First-principles data

Calculations on MnFe2CoNi2 (P2/m) with DFT-PBE yield an a-axis length of 4.173 Å, a unit cell dimension b of 2.763 Å, a c-axis lattice parameter of 6.255 Å, a density of 8.082 g/cc, an avg. NN distance rNN of 2.463 Å and an interaxial angle β in the conventional cell of 102.3 degrees.
With DFT-PBE, we obtain for sodium substituting for hafnium in HfZr2N3 (P-3m1, No. 164) (25% Na substitution) an a-axis length of 3.249 Å, a c-axis lattice parameter of 16.09 Å, a ⟨d⟩ from the doped site to its 6 NNs of 2.583 Å and a ΔV_atom/V_atom of 2.214 %.
With DFT-PBE, we obtain for Si13C3 (Pm, No. 6) an a-axis length of 6.183 Å, a unit cell dimension b of 3.541 Å, a c-axis lattice parameter of 11.94 Å and an interaxial angle β in the conventional cell of 90.00 degrees.
With DFT-PBEsol, we obtain for Zn substituting for Co in Co2Cu (P-3m1) (1 in 18) an a-axis length of 2.468 Å, a c-axis lattice parameter of 6.123 Å, a ⟨d⟩ from the doped site to its 12 NNs of 2.500 Å and a ΔV_atom/V_atom of 0.757 %.